DFT results

Compound & Space group & Case & Theory & Result \\
\hline
BiHf4Pt4Sb3 & No. 42 & - & r²SCAN+D3(BJ) & density of states within about 0.4 eV of the Fermi level 0.537 states/eV per atom \\
NbPt3S8 & No. 164 & biaxial ε_∥ = +2.4%, (0001) plane & v2-sregTM & computed band gap 0.00 eV \\
Co2FeNi9 & No. 123 & P = 8 GPa & HSE06 & computed band gap 0.00 eV \\
C2Fe2Y & No. 139 & - & PBEsol+SOC & density of states within about 0.2 eV of the Fermi level 0.515 states/eV per atom \\